Computed values

La₂CCl [No. 166] / LDA (VWN) / electronic density of states near the Fermi level (within about 0.2 eV): 0.422 states/eV per atom / mean carrier speed at the Fermi energy: 4.582 10⁵ m/s
ZnO [F-43m], +1.6% biaxial strain in the (110) plane / DFT-HSE06 / calculated E_gap: 2.1 eV; vs expt.: unstrained ZnO (zinc blende, F-43m): band gap 3.27 eV